DFT results

PBEsol gives Si-site Sb at the (011) twin boundary in NiSi (MnP structure type) (solute coverage of one atom per 0.66 nm²) (remark: not checked against measurements) an energy of the solute at its most stable segregation site minus that on a substitutional site in bulk NiSi of -0.21 eV.